Computed values

## interstitial-type O defect near the boundary of non-crystalline ZrO2 on non-crystalline Al2O3, a-Al2O3, distance to interface 1 = 1.5 Å, q = +2: bonds to 1 Al + 3 Zr, q = -2: bonds to 3 Al + 1 Zr
HSE06 hybrid DFT results
remark: one site in one model; a metastable level; the glass itself may hold the carrier; includes a wider rearrangement of the stack; not converged with the cell's size; this method missed its lab check; includes rebonding
vertical level above valence band of amorphous ZrO2 (charge -1 to -2): 3.38 eV
relaxation energy after the vertical transition (charge -1 to -2): 2.77 eV
mass-weighted displacement ΔQ between the charge states (-1/-2): 13.6 amu^½ Å

## missing O atom near the interface of amorphous ZrO2 with amorphous SiO2, z = 5.7 Å into a-ZrO2 (z = 0 at interface 2), bonding neighbors: 3 Zr
HSE06 hybrid DFT results
remark: one site in one model; the glass itself may hold the carrier; this method missed its lab check
vertical level above valence band of amorphous ZrO2 (charge 0 to -1): 5.32 eV
relaxation energy after the vertical transition (charge 0 to -1): 0.66 eV
vertical level above valence band of amorphous ZrO2 (charge -1 to 0): 3.86 eV
relaxation energy after the vertical transition (charge -1 to 0): 0.80 eV
mass-weighted displacement ΔQ between the charge states (0/-1): 2.2 amu^½ Å